Computed values

compound	theory	distance to the nearest Te atom (at the easiest hop's saddle) [Å]	height above the clean surface's outermost atom (at the easiest hop's saddle) [Å]	Bader charge (at the easiest hop's saddle) [e]	magnitude of its Hirshfeld spin moment (at the easiest hop's saddle) [μB]
a single Ti adatom on monolayer MoTe2	r²SCAN+rVV10	2.73	1.93	0.72	2.70